1. MgSiO3 [Ibam], +1.12% shear strain between [001] and [010]: HSE06 theoretical minimum vertical band gap 6.558 eV, ΔE vs. the undeformed cell 0.286 meV per atom, τ 0.584 GPa [lab value: unstrained MgSiO3 (enstatite, Pbca): band gap 8.8 eV (300 K, normal-incidence specular reflectance)]
2. AuAlSe2 [P42/m]: DD-PBE0+SOC theoretical minimum vertical band gap 4.342 eV